Simulation summary

Task: estimate the r2SCAN molecular dynamics result for one impact of a neutral 25 eV Ar atom on ($\bar{1}$11)-oriented hydroxylated monoclinic HfO$_2$ with 2.3 terminal and 2.3 bridging OH per nm², after 3.1 per nm² of its OH were swapped for Cl (θ = 0°, aim point 0.1 Å from the topmost Hf atom, impact parameters 1.87 Å to O at the top and 0.10 Å to Hf at 1.0 Å below the top, T = 0 K, at peak force on the projectile) (remark: one trajectory, not a mean).
Answer: F$_{net}$ on the projectile 70.3 eV/Å, distance from the impinging particle to its closest hafnium neighbor 1.58 Å and instantaneous penetration depth of the projectile from the topmost host atom (negative above it) -0.55 Å

Q: What does r2SCAN meta-GGA give for the 17 O atoms (those within 4 Å of the defect) at an O vacancy holding two H (charge 0; as two H on metals; the missing O was bonded to 1 In and 3 Zn; nearest metals Zn at 1.9 Å, Zn at 2.0 Å, In at 2.1 Å, Zn at 2.7 Å and Zn at 2.9 Å) in amorphous In-Zn oxide (In:Zn = 1:2) (remark: not checked against measurements; a learned potential made the glass)?
A: The initial-state contribution to the mean oxygen 1s binding-energy shift from the same atoms in the absence of the defect is 0.02 eV.

Q: What does r2SCAN meta-GGA give for Ge at the (10-13)[1-210] symmetric tilt grain boundary in hcp Ru (one solute atom per 0.67 nm²) (remark: only its sign was checked against measurements; the host has moments that may be an artifact)?
A: The Rice-Wang change in cleavage work per impurity atom (negative when embrittling), impurity left in place on cleavage is -1.42 eV and the ΔW$_{sep}$ (solute at its as-cleaved surface site) is -0.34 J/m^2.

Q: What does PBEsol ΔSCF on r2SCAN+rVV10 geometries give for a Ta atom (bonded to 4 N, and to O of the surface) of intact adsorbed Ta(NtBu)(NEt2)3 on non-crystalline Al$_2$O$_3$ carrying 7.2 OH per nm² of surface (at a coverage of 0.45/nm²) (remark: its lab check passed, but had no case like this; one small patch, and a learned potential made the glass; the surface is metastable, as it has a lower form; its calibration, in a metal, may not carry over; at best metastable, as a reacted form is lower; less sure for a transition metal in a compound)?
A: The Ta 4f7/2 binding energy (referenced to the vacuum level of the adsorbate-free surface, calibrated to one measured line) is 28.30 eV.

Q: What does r2SCAN meta-GGA give for Ge-site Cu at a perfect (undissociated) screw dislocation in germanium (space group Fd$\bar{3}$m) (Burgers vector 1/2⟨110⟩, line along ⟨110⟩, core structure: glide set, reconstructed with a double period, one defect per 16.1 Å of line) (remark: this method missed its lab check in Si; the clean dislocation would itself be charged)?
A: The binding energy to the dislocation, positive if they attract, Fermi level 48% of the way up the gap, charge -1 at the core and -2 in the bulk is 1.08 eV.

Task: estimate the DFT (PBEsol) result for the band of the antisymmetric deformation of CH3 bonded to N (3 modes per cell) at the reacting site after the step SiMe3(NMe2) → SiMe3* + NMe2* on bare InP(110) (1.5 nm² cell) (remark: not checked against measurements; the product may have lower forms).
Answer: infrared intensity I$_⊥$ (per cell, field perpendicular to the surface plane) 4.5 km/mol

Q: What does r2SCAN meta-GGA give for Hf on Ga's site next to a vacancy of Ga in β-Ga2O3 (space group C2/m) (on the Ga site with 4 O neighbours at a mean 1.84 Å and the Ga site with 4 O neighbours at a mean 1.84 Å, net spin 1 μB at charge -1 and 0 μB at charge -2, in a metastable form at charge -2) (remark: it has rearranged away from the named sites; one charge is never the lowest (negative U))?
A: The ΔQ (-1/-2) is 2.54 amu^½ Å and the maximum atomic displacement between charge states -1 and -2 is 0.17 Å.

Q: What does PBEsol on rescaled r2SCAN geometries give for the bound Br–vacancy pair, with the vacancy on the Ni site, in trinickel aluminide (space group Pm$\bar{3}$m) (remark: not checked against measurements; run without spin, though r2SCAN would give the crystal moments; the small cell strains the interstitial, raising its energy)?
A: The log₁₀(N$_{vac}$/N$_{host}$) for a trapped Br fraction of 0.5 at T = 100 °C is -62.1, the log₁₀(N$_{vac}$/N$_{host}$) for a trapped Br fraction of 0.5 at T = 400 °C is -34.8 and the log₁₀(N$_{vac}$/N$_{host}$) for a trapped Br fraction of 0.5 at T = 800 °C is -22.1.

Q: What does HSE06 hybrid DFT give for an adatom of O on free-standing monolayer SnO (remark: the adatom has sunk in, nearly as a split interstitial; such values missed their lab check)?
A: The (2+/0) thermodynamic transition level above the valence band edge is 0.62 eV, the (2+/0) thermodynamic transition level below the conduction band edge is 3.37 eV and the position of the +2/0 defect transition level relative to E$_{vac}$ is -5.48 eV.

Q: What does r2SCAN meta-GGA give for the recoil ejection of SiCl from the surface of α-quartz SiO$_2$(0001) + 0.7 HCl nm⁻² (added to the bare, siloxane-closed surface) (recoil group: whole SiCl, direction: outward normal, Si-O bonds to surface: 3, depth of group's Si below highest atom: 1.94 Å, cell: 1.44 nm², temperature: 0 K)?
A: The average Si-O bond length to the surface before the kick is 1.61 Å, the Si-Cl interatomic distance within the group, before the kick is 2.01 Å, the net charge of the group from Bader analysis before the impulse is 2.43 e, the q$_{Bader}$ of the kicked Si (before the kick) is 3.17 e and the avg. Bader charge (bonded O neighbors, pre-kick) is -1.61 e.

Q: What does HSE06 on r2SCAN geometries give for rutile GeO$_2$ (P42/mnm) with Ti at 6.25% of the Ge positions and a dopant density of 2.2 × 10²¹ /cm³ (periodically doped with neutral impurities, r2SCAN cell parameters from before doping, excluding SOC) (remark: not checked against measurements)?
A: The zone-folding-corrected conduction-band group velocity relative to the undoped band's, at the Fermi level that one electron per dopant would give is 1, the unfolded conduction band (CB) weight at the Fermi level for an electron density equal to the dopant density is 89 %, the Ti-projected weight of the conduction band at the E$_F$ expected for one electron per dopant is 2.4 % and the site-projected conduction-band weight (replaced atom, before doping, at the level reached with one electron per dopant) is 3.4 %.

Task: estimate the LAK on r2SCAN geometries result for a Ga atom (bonded to 4 O; 2.95 Å from the defect) at an O vacancy holding two H (charge +2; as one H on metal and a hydroxyl; the missing O was bonded to 3 Ga; nearest metals Ga at 2.0 Å, Ga at 2.1 Å, Ga at 2.3 Å, Ga at 2.8 Å and Ga at 3.1 Å) in In-Ga-O in the amorphous phase (In:Ga at. ratio 1:2) (remark: such values missed their lab check; a learned potential made the glass; the sign means little, as η is near 1).
Answer: quadrupole interaction constant C_Q of the ⁷¹Ga nucleus 18.3 MHz

Q: What does r2SCAN meta-GGA give for an In atom (bonded to 6 O; 2.44 Å from the defect) at interstitial H (charge +1; as a hydroxyl; nearest metals Ga at 2.3 Å, In at 2.4 Å, Ga at 2.6 Å, In at 3.0 Å and In at 3.4 Å) in In-Ga-O in the amorphous phase (In:Ga at. ratio 2:1) (remark: not checked against measurements; a learned potential made the glass; without the cell's charged background, about 0.2 eV higher per unit of positive charge; with the core hole its sign may differ)?
A: The In 1s binding energy shift in the initial-state approximation, relative to the In mean in the pristine film is 0.01 eV and the initial-state ΔBE(In 1s) vs. the same atom without the defect is 0.16 eV.

Q: What does rev-vdW-DF2 give for CH$_2$OH on Mo(110) with 12.5 preadsorbed CO per nm² (in-plane cell area 1.12 nm²) (remark: this method missed its lab check on clean surfaces)?
A: The formation energy (gas-phase references: CH$_4$, H$_2$O, H$_2$) is 1.49 eV and the change in adsorption energy relative to the clean surface (positive = weaker binding) is 1.02 eV.

Task: estimate the LAK with a full core hole on r2SCAN geometries result for an O atom (neighbours Zn at 2.06 Å (which has 4 O), In at 2.12 Å (5 O), In at 2.17 Å (6 O), In at 2.37 Å (6 O)) in In-Zn-O in the amorphous phase (In:Zn at. ratio 2:1) (defect-free quenched configuration #6, spectral broadening 1 eV, measured ZnO peak used as the energy calibration standard) (remark: not checked against measurements; a learned potential made the glass).
Answer: O K-edge XAS peak cross-section (1st of 4 peaks) 0.92 Mb, O K-edge XANES peak height (absolute cross section, 2nd of 4 peaks) 0.76 Mb, oxygen K-edge X-ray absorption cross section at peak 3 of 4 0.42 Mb and O K-edge XAS intensity at the top of peak 4 of 4 (as a cross section) 0.34 Mb

Task: estimate the PBEsol ΔSCF on r2SCAN+rVV10 geometries result for a surface Co atom (bonded to H and 9 Co; level with the adsorbate-free surface's top heavy atom; one of 4 alike) beside the adsorbed product of the step H2 → H* + H* (H2 dissociates at a bond to H) on clean Co(0001) surface (at a coverage of 1.19/nm²) (remark: the product may have lower forms; about the mean of a spin-split line).
Answer: Co 2p3/2 relative binding energy (substrate line set to zero) -0.17 eV

Task: estimate the PBEsol (partly with r2SCAN force constants) + T-matrix result for Li on Ga's site in ZnInGaO4 (space group R3m) (ordered model, charge -2) (remark: not checked against measurements; the defect's scattering is probably a little low; a charged defect's resonance can depend on the cell's size; the real, disordered material conducts heat much less well).
Answer: lowest resonance frequency in phonon scattering from the phase shifts, including broad resonances 2.2 THz

Task: estimate the rev-vdW-DF2 result for atomic H adsorbed on Al-terminated γ-TiAl(110) precovered with 17.5 Al per nm² (in-plane cell area 1.37 nm²) (remark: this method missed its lab check on clean surfaces).
Answer: formation energy relative to H$_2$(g) -0.08 eV and change in adsorption energy relative to the clean surface (positive = weaker binding) 0.49 eV

Task: estimate the r2SCAN on HSE06 geometries result for a molybdenum-for-titanium substitution in rutile titanium(IV) oxide (charge +1, spin 1/2, about Cs symmetry, nucleus: Ti with 6 O at 1.91 to 2.02 Å, 2.99 Å from the atom with the most spin, mean of 2 alike) (remark: its structure isn't quite that of the measured centre).
Answer: spin-up minus spin-down electron count in the atom's Voronoi cell 0.019 electrons

Task: estimate the HSE06 (partly with r2SCAN force constants) + T-matrix and Boltzmann transport result for a phosphorus-for-oxygen substitution in rutile tin(IV) oxide (space group P4$_2$/mnm) (charge state +3, off-site P (interstitial–vacancy-like), free-carrier scattering neglected, defect concentration 1×10²⁰ cm⁻³) (remark: the same calculation in r2SCAN missed its lab check on dopants that give free carriers).
Answer: mean phonon-defect scattering rate at 1.5 THz (mass perturbation only) 0.011 ns⁻¹, mean phonon-defect scattering rate at 2 THz (mass perturbation only) 0.035 ns⁻¹, mean phonon-defect scattering rate at 3 THz (mass perturbation only) 0.16 ns⁻¹, mean phonon-defect scattering rate at 4 THz (mass perturbation only) 0.99 ns⁻¹, mean phonon-defect scattering rate at 6 THz (mass perturbation only) 21 ns⁻¹ and mean phonon-defect scattering rate at 8 THz (mass perturbation only) 10 ns⁻¹

Task: estimate the r2SCAN meta-GGA result for Cl on O's site in amorphous In-Ga-Zn oxide (In:Ga:Zn = 3:1:1) (at an O site originally bonded to In at 2.10 Å, In at 2.18 Å, In at 2.23 Å, In at 2.40 Å, Fermi level at the conduction band minimum, against ½Cl2 and ½O2) (remark: a learned potential made the glass; not checked against measurements; one site in one model; includes a lasting rearrangement of the glass).
Answer: formation energy in charge state +1 0.60 eV

Task: estimate the rev-vdW-DF2 result for the transition state for diffusion of H into the Si/Ti-terminated C54-TiSi2(131) surface (axes a < b < c, the most weakly bound atom of an adsorbed layer of 9.5 H atoms/nm² (7 per cell), with the others left on the surface, between its most stable site on the surface and that up to 2.15 Å deep).
Answer: signed vertical distance of H above the clean slab's top atoms -0.51 Å, r(H–nearest Si) 1.70 Å, r(H–nearest Ti) 1.85 Å, distance d_H–H to the nearest neighbouring H of the overlayer 2.91 Å and QTAIM charge of H -0.61 e

Task: estimate the r2SCAN meta-GGA result for Pd on In's site in bixbyite In2O3 (space group Ia-3) (on the In site with 6 O neighbours at a mean 2.18 Å, net spin 0 μB at charge +1 and 1 μB at charge 0) (remark: one charge would lose its carrier to a band; the host also self-traps holes; from an extrapolated curve; such barriers missed their lab check, and real ones can be far lower).
Answer: Marcus barrier for valence-band hole capture by the 0 charge state 0.14 eV

Task: estimate the r2SCAN+rVV10//rev-vdW-DF2 result for CH$_3$N(CH$_2$)CHC(CH$_2$)O* → CH$_3$N(CH)CHC(CH$_2$)O* + H* on the Ni/Si-terminated NiSi(010) surface (lattice parameters b < a < c) (remark: not checked against measurements).
Answer: energy change of the surface reaction, each species adsorbed on its own 0.29 eV